First-principles data

MnZrF6 (space group R-3) by r2SCAN+rVV10 -> highest spin magnetic moment among all atomic sites 4.442 μ_B
TiIrCoAl (space group F-43m), at 16 GPa by PBEsol+SOC -> highest spin magnetic moment among all atomic sites 0.868 μ_B, maximum absolute local orbital moment 0.012 μ_B
rhombohedral Ni₄SrO₈ (space group R-3m) by HSE06 hybrid DFT -> highest spin magnetic moment among all atomic sites 1.729 μ_B
Ag2CoSnS4 (space group I-42m), +1.6% biaxial strain in the (100) plane, other dimensions held by HISS -> highest spin magnetic moment among all atomic sites 2.666 μ_B, energy difference ΔE with respect to the unstrained lattice 4.607 meV/atom, mean in-plane normal stress in the tension-positive convention 1.942 GPa
Co7Cu (space group Fm-3m) by PBEsol+SOC -> highest spin magnetic moment among all atomic sites 1.622 μ_B, maximum absolute local orbital moment 0.076 μ_B
cubic FeEu₂H₆ (space group Fm-3m) by r2SCAN meta-GGA -> highest spin magnetic moment among all atomic sites 6.797 μ_B
rhombohedral Ga₃GdO₆ (space group R3) by AM05+U+SOC -> highest spin magnetic moment among all atomic sites 6.823 μ_B, maximum absolute local orbital moment 0.009 μ_B
rhombohedral CrZnF₆ (space group R-3), uniaxial strain ε = -1.2% along [0001] by PBEsol+U -> highest spin magnetic moment among all atomic sites 1.990 μ_B